Mo3 S8 W1 (P-6m2, #187), point defect Va_S^{×} (site 4 of 4), 48-site supercell, all Δμ = 0 relative to the elemental phases | PET-OMat-S+D3(BJ) (machine-learned potential) | formation energy 3.4 eV